Simulation summary

With vdW-DF-cx, we obtain for Br5FeLi2 in Cm a net magnetization of 0.0 Bohr magnetons per atom.
Calculations on MgNiSn2O6 in R3 (spins alternating (0001) planes) with DFT-r2SCAN yield a net magnetization of 0.0 Bohr magnetons per atom.